Computed values

| Formula | Symmetry | Case | Theory | Result |
|---|---|---|---|---|
| W2Co3Ni3 | R32 | +2.25% biaxial strain in the (0001) plane | PBEsol | average DOS within approximately ±0.2 eV of the Fermi level 0.834 states/eV per atom; total energy per atom referenced to zero strain 15.60 meV per atom; mean in-plane stress σ$_∥$ (positive = tensile) 9.436 GPa |
| MgWN2 | P63/mmc | - | HSE06 | mean atomic volume 9.6 A^3/atom |
| KInS$_2$ | C2, No. 5 | - | vdW-DF | calculated minimum direct band gap 2.463 eV |
| La5As4Bi | I4/mmm | -1% uniaxial strain along [110] | v2-sregTM | average DOS within approximately ±0.2 eV of the Fermi level 0.074 states/eV per atom |